Simulation summary

When Cu self-diffusion along the Σ13 (510)[001] symmetric tilt grain boundary in fcc Cu is calculated with PBEsol (remark: the same calculation in r2SCAN missed its lab check), the diffusion activation energy along [001], including any defect formation is 0.41 eV and the diffusion activation energy along [1-50], including any defect formation is 1.57 eV.
We ran PBEsol on intergranular diffusion of oxygen along the Σ5(310)[001] symmetrical tilt boundary of bcc molybdenum (remark: the same calculation in r2SCAN missed its lab check) and found that its diffusion activation energy along [001], including any defect formation is 0.87 eV and its diffusion activation energy along [1-30], including any defect formation is 0.88 eV.